Calculations on holes in BaSbO(BO3) [Pnma] with r2SCAN + SOC yield a Seebeck coefficient α for a doping density of 1e+18/cm³ at 900 K of 807 μV K⁻¹, a Seebeck coefficient α for a doping density of 1e+19/cm³ at 900 K of 609 μV K⁻¹, a Seebeck coefficient α for a doping density of 1e+20/cm³ at 900 K of 410 μV K⁻¹ and a Seebeck coefficient α for a doping density of 1e+21/cm³ at 900 K of 208 μV K⁻¹.
Calculations on V2Mo2O11 [R-3m] with r2SCAN + SOC (remark: The undoped crystal's own electrons and holes change the coefficient by 10 μV/K or more up to 10¹⁸ per cm³ at 600 K and up to 10¹⁹ at 900 K, and the second set's often at heavier doping and lower temperature too. Those values, of which some even have their sign reversed, hang on the gap, and on giving electrons and holes the same relaxation time. r2SCAN usually makes a gap too narrow. HSE06 gives these bands a gap of 1.74 eV) yield a S_undoped(600 K) of -495 μV K⁻¹ and a S_undoped(900 K) of -366 μV K⁻¹.
Calculations on Cs2NaFeF6 [Fm-3m] (at 300 K) with r2SCAN+U yield a cutoff frequency for 50% of the phonon heat transport in 100 nm grains of 46 cm⁻¹ and a cutoff frequency for 90% of the phonon heat transport in 100 nm grains of 136 cm⁻¹.
Calculations on Mg2Al2Te2S3 [P-3m1] with r2SCAN+rVV10 yield a Mg RMS displacement per axis at 0 K of 0.064 Å, an Al RMS displacement per axis at 0 K of 0.053 Å, a Te RMS displacement per axis at 0 K of 0.039 Å and a S RMS displacement per axis at 0 K of 0.055 Å.
With HSE06 hybrid DFT, we obtain for BaMgS2 [Pnma] a high-frequency dielectric constant of 4.34, a refractive index of 2.08, a refractive index anisotropy (Δn) of 0.022, an optical reflectivity at photon energies below Eg of 0.124 and an electronic polarizability of 13.1 Å³ per formula unit.
With r2SCAN meta-GGA, we obtain for CuScOS [R-3m] (T = 300 K) a κ_lat (a axis) of 2.9 W m⁻¹ K⁻¹, a lattice thermal conductivity κl in the b direction of 2.9 W m⁻¹ K⁻¹ and a lattice thermal conductivity κl in the c direction of 2.4 W m⁻¹ K⁻¹.
Calculations on inverse spinel nickel gallate [P4122] with r2SCAN+U yield a net magnetization of 0.00 μB/atom.
With HSE06 + SOC, we obtain for electrons in ordered Ba0.5Sr0.5TiO3 [I4mm] a Seebeck coefficient α for a doping density of 1e+18/cm³ at 600 K of -608 μV K⁻¹, a Seebeck coefficient α for a doping density of 1e+19/cm³ at 600 K of -411 μV K⁻¹, a Seebeck coefficient α for a doping density of 1e+20/cm³ at 600 K of -222 μV K⁻¹ and a Seebeck coefficient α for a doping density of 1e+21/cm³ at 600 K of -84 μV K⁻¹.